Crystal, Case, Functional, Remark, "Removal energy of the most easily removed site found, with surface species providing any ligands [eV]"
"Ge(111), each top Ge atom capped by one Cl, after adsorption of 3.2 Cl nm⁻²", "removal of one surface atom as GeCl4(g), cell area 1.25 nm²", r2SCAN+rVV10, "not checked against measurements; a rebuilt layer, which a real surface needn't reach; an upper bound", 1.20
"initially unpassivated, dimerized silicon (100) in the buckled p(2×2) structure, after taking up 5.1 HCl per nm² by adsorption", "removal of one surface atom as SiCl2(g), cell area 1.18 nm²", HSE06//r2SCAN+rVV10, "not checked against measurements; a rebuilt layer, which a real surface needn't reach; an upper bound", 1.69
"HBr/α-Al₂O₃(11̄02) adsorption system (4.1 molecules nm⁻², initially clean surface)", "removal of one surface atom as H2O(g), cell area 1.22 nm²", r2SCAN+rVV10, not checked against measurements; an upper bound, 3.35
"ZrN(100) slab, initially bare, with Br surface coverage of 9.5 atoms per square nanometre", "removal of one surface atom as ZrBr(g), cell area 0.84 nm²", RPBE//r2SCAN+rVV10, not checked against measurements; an upper bound, 5.57
initially unpassivated gold (100) surface with iodine adsorbed to an areal density of 0.7 atoms/nm², "removal of one surface atom as Au(g), cell area 1.34 nm²", r2SCAN+rVV10, not checked against measurements; an upper bound, 4.05
"Br-covered buckled-dimer Si₀.₅Ge₀.₅(100)-p(2×2) (13.1 Br per nm², starting from the bare surface)", "removal of one surface atom as GeBr2(g), cell area 1.23 nm²", HSE06//r2SCAN+rVV10, "not checked against measurements; a rebuilt layer, which a real surface needn't reach; an upper bound; one random arrangement of the alloy", 0.52
4H-SiC(112̄0) with 22.4 F per nm² adsorbed onto the initially bare surface, "removal of one surface atom as SiF3(g), cell area 1.07 nm²", rev-vdW-DF2//r2SCAN+rVV10, "not checked against measurements; a rebuilt layer, which a real surface needn't reach; an upper bound", 3.35
"initially bare Cu(100), after adsorbing 7.9 F per nm²", "removal of one surface atom as CuF(g), 1.01 nm² cell", RPBE//r2SCAN+rVV10, not checked against measurements; an upper bound, 2.13
"initially bare anatase TiO2(001), after adsorbing 5.5 HF per nm²", "removal of one surface atom as TiF4(g), 1.28 nm² cell", r2SCAN+rVV10, "not checked against measurements; a rebuilt layer, which a real surface needn't reach; an upper bound; the starting surface has a lower form", 3.15
"initially bare monoclinic WO3(001), after adsorbing 2.8 HBr per nm²", "removal of one surface atom as H2O(g), 1.08 nm² cell", HSE06//r2SCAN+rVV10, not checked against measurements; an upper bound, 0.91
initially bare NbN(100) in which 7.7 N per nm² have been substituted by O, "removal of one surface atom as NbO2(g), cell area 0.78 nm²", r2SCAN+rVV10, "not checked against measurements; a rebuilt layer, which a real surface needn't reach; an upper bound", 7.47
initially unpassivated rhodium (111) surface with fluorine adsorbed to an areal density of 24.1 atoms/nm², "removal of one surface atom as RhF(g), cell area 0.75 nm²", r2SCAN+rVV10, "not checked against measurements; a rebuilt layer, which a real surface needn't reach; an upper bound; r2SCAN+rVV10's magnetism here may be an artefact", 6.02